Calculated properties

Calculations on an O vacancy with added NH (charge 0; at the interface; nearest its centre are H at 0.5 Å, N at 0.5 Å and Ga at 2.1 Å) in a stack of amorphous Al2O3 film on amorphous InGaZn4O7 with PBEsol on HSE06 geometries (remark: atoms' shifts narrowly missed their lab check; one small model of the interface; includes a wider rearrangement of the stack; atoms move off their sites) yield a defect-induced initial-state ΔEB(Zn 2p) for one atom at a distance of 3.4 Å from the defect center of 0.13 eV, an initial-state contribution to the defect-induced O 1s binding-energy shift ΔEB of an individual atom 3.4 Å from the defect center (algebraically 3rd highest of 3 distinct shifts at that distance) of -1.39 eV, a defect-induced initial-state O 1s binding-energy shift for one atom 3.4 Å from the defect center (2nd highest value among 3 site types at that distance) of -0.32 eV and a defect-induced O 1s BE shift without final-state effects (one atom 3.4 Å from the defect center, maximum signed value of the 3 site types there) of 0.43 eV.